{"compound": "amorphous In-Zn oxide (In:Zn = 1:1)", "system": "Zn atom (bonded to 4 O; 3.37 Å from the defect) at interstitial H (charge -1; as a hydroxyl; nearest metals Zn at 2.4 Å, Zn at 2.5 Å, Zn at 2.6 Å, Zn at 2.8 Å and In at 3.3 Å)", "method": "HSE06 on r2SCAN geometries", "remark": "such values missed their lab check; a learned potential made the glass; it may ionize in a larger cell; metals trap two of the electrons, and in HSE06 such forms are almost never as stable as charge +1", "nuclear quadrupole coupling constant C_Q of ⁶⁷Zn [MHz]": 19.4}
{"compound": "monolayer WSe2 capped with amorphous Al2O3", "system": "Al atom (bonded to 4 O at 1.68 to 1.84 Å; 1.7 Å from the defect's centre; 2.4 Å into the amorphous Al2O3 from the interface) at an O dangling bond (backed by two Al) (charge -1; 1.5 Å into the amorphous Al2O3 from the interface) in a stack", "method": "HSE06 ΔSCF on HSE06+D3(BJ) geometries", "remark": "atoms' shifts narrowly missed their lab check; one small model of the interface; the frozen core made Al's shifts 12% off in test molecules", "Al 2p core-level shift relative to the same atom in the defect-free structure [eV]": -1.43}
{"compound": "HfZrO4", "space_group": "Pc, monoclinic", "system": "tungsten replacing hafnium next to yttrium replacing zirconium, polar orthorhombic phase, Hf and Zr in alternate (001) planes, charge -1, spin 1, about C1 symmetry, nucleus: O with 1 W at 2.08 Å, 2 Zr at 2.14 to 2.25 Å and 1 Hf at 2.26 Å, 2.08 Å from the atom with the most spin", "method": "HSE", "a_iso(¹⁷O) [MHz]": 0.68, "¹⁷O dipolar hyperfine coupling T (A∥ = a_iso + 2T) [MHz]": 2.66, "e²qQ/h for ¹⁷O [MHz]": -2.59, "EFG asymmetry parameter η": 0.41, "net spin within the atom's Voronoi cell [electrons]": 0.062, "l = 1 component of the spin population in the atom's PAW sphere [electrons]": 0.016}
{"compound": "Ni2Al3", "space_group": "P-3m1, trigonal", "system": "He bound to the Ni vacancy, He next to 8 Al and 5 Ni, including the vacancy's formation, He taken from He gas, removed Ni referred to the pure element", "method": "r2SCAN+rVV10 on rescaled r2SCAN geometries", "remark": "not checked against measurements; a site further from the vacancy may bind it more", "solution energy E_sol excluding zero-point energy [eV]": 3.83, "solution energy E_sol with r²SCAN ZPE [eV]": 3.93}
{"compound": "(-111)-oriented monoclinic HfO2 after surface hydroxylation (2.3 × 10¹⁴ terminal and 2.3 × 10¹⁴ bridging OH groups/cm²)", "system": "O atom (in C3NiO3; bonded to C; one of 3 alike) of the adsorbed product of the step Ni(CO)4 → Ni(CO)3* + CO, coverage 0.76 per nm²", "method": "r2SCAN ΔSCF on r2SCAN+rVV10 geometries", "remark": "its lab check passed, but had no case like this; the product may have lower forms; less sure, as electrons probably drifted into a level that the hole pulls down", "BE(O 1s) relative to E_vac of the surface prior to adsorption (single-line experimental calibration) [eV]": 538.67, "ΔEB(O 1s) relative to the substrate line [eV]": 3.47, "ΔBE_final(O 1s) vs. substrate peak [eV]": 0.97}
{"compound": "anatase TiO2", "space_group": "I41/amd, tetragonal", "system": "nickel replacing titanium, net spin 1 μB at charge -1 and 2 μB at charge -2", "method": "r²SCAN", "remark": "the carrier changes its orbital on the way; the host also self-traps holes; such barriers missed their lab check, and real ones can be far lower", "hole capture barrier from Marcus theory (initial charge state -2) [eV]": 0.02}
{"compound": "zinc-blende SiGe", "space_group": "F-43m, cubic", "system": "phosphorus replacing germanium next to a missing germanium atom, an ordered alloy, net spin 1 μB at charge 0 and 0 μB at charge -1", "method": "HSE", "remark": "the same atoms are lower as another defect; it has rearranged away from the named sites; such energies were too low in their lab check", "Eem^vert (e⁻ capture, initial q = 0) [eV]": 0.35, "E_opt (vertical), electron photoionization to the conduction band from charge -1 [eV]": 0.85, "vertical emission energy for radiative hole capture at charge state -1 [eV]": 0.25, "vertical photoionization energy for hole emission from charge state 0 [eV]": 0.74}
{"compound": "amorphous In-Ga-Zn oxide (In:Ga:Zn = 5:1:6)", "system": "O atom (neighbours Zn at 1.97 Å (which has 5 O), Zn at 1.99 Å (5 O), Zn at 2.01 Å (5 O), In at 2.17 Å (5 O); 2.9 Å from the defect) at an O vacancy holding one H (charge 0; as H on metal; the missing O was bonded to 1 In, 1 Ga and 2 Zn; nearest metals Ga at 1.6 Å, In at 2.0 Å, Zn at 2.6 Å, Zn at 2.7 Å and Zn at 2.7 Å)", "method": "r²SCAN", "remark": "a learned potential made the glass; it may ionize in a larger cell; this form is never the stable one in HSE06", "Ns↑ − Ns↓ in the atom's PAW sphere [electrons]": 0.005, "p contribution to the atom's net spin in its projector augmented-wave (PAW) sphere [electrons]": 0.055}
{"compound": "adsorbate-free Al(111)", "system": "B atom (in B2H5; bonded to 4 H and B) of the adsorbed product of the step B2H6 → H* + B2H5* (B2H6 dissociates at its B-H bond), coverage 0.91 per nm²", "method": "r2SCAN ΔSCF on r2SCAN+rVV10 geometries", "remark": "its lab check passed, but had no case like this; the product may have lower forms", "binding energy of the B 1s photoemission line (zero at the Fermi level, calibrated using one measured line) [eV]": 189.51}
{"compound": "zinc-blende GaP", "system": "rhodium replacing gallium", "method": "r2SCAN with HSE06 band edges", "remark": "less sure for a partly filled d or f shell; a charge may not be stable", "E(2+/+) - E_VBM [eV]": 0.07, "E_CBM - E(2+/+) [eV]": 2.19}
{"compound": "AuAl2", "space_group": "Fm-3m, cubic", "system": "freestanding [110]-oriented nanowire, 0.77 nm in diameter,, 11 atoms per repeat, as Al7Au4", "method": "r²SCAN", "remark": "this method missed its lab check on elements' work functions", "WF [eV]": 4.28}
{"compound": "Si-substituted GaAlAs2 (P-4m2, 6.25% of the As sublattice, dopant concentration 1.4×10²¹ cm⁻³)", "system": "ordered alloy, periodic array of neutral dopants, at the undoped r2SCAN lattice, no spin-orbit coupling", "method": "TASK on r2SCAN geometries", "remark": "not checked against measurements", "number of delocalised holes introduced per dopant": 1}